First-principles data

* bare α-quartz SiO2(0001), closed by siloxane bridges, reaction SiMe3(NMe2) → SiMe3* + NMe2* (dissociative adsorption), 1.44 nm² cell: RPBE//r²SCAN+rVV10 (remark: r2SCAN+rVV10 missed its lab check on barriers; another bond may react more easily; may be largely strain) reverse barrier height E_b,rev 0.13 eV